Within r2SCAN+D3(BJ), Zr2TiPtSe8 (P2/m) is found to have a volume per atom of 23.6 Å³/atom.
La2Fe17 (R-3m) (+1% biaxial strain in the (0001) plane) was studied in MACE-MPA-0 (machine-learned potential), where its volume per atom equals 14.4 Å³/atom.
Within r2SCAN+D3(BJ), Pt2PdSe6 (P-31c) is found to have a volume per atom of 20.4 Å³/atom.
Ti6CSe2 (#12) (-3.6% biaxial strain in the (001) plane) was studied in SevenNet-l3i5 (machine-learned potential), where its volume per atom equals 14.9 Å³/atom.
Within hybrid DFT (HSE06), intermetallic WRu2Ni (#123) is found to have a volume per atom of 13.1 Å³/atom.
Ti7Ru (I4/mmm) was studied in hybrid DFT (HSE06), where its volume per atom equals 16.3 Å³/atom.
Within DFT-PBEsol, Sr3NiNb2O9 (strontium nickel niobium oxide) (#164) is found to have a volume per atom of 12.5 Å³/atom.
Within DFT (r2SCAN), BaCuGa3 (I4mm) (+1.6% biaxial strain in the (001) plane) is found to have a volume per atom of 21.6 Å³/atom.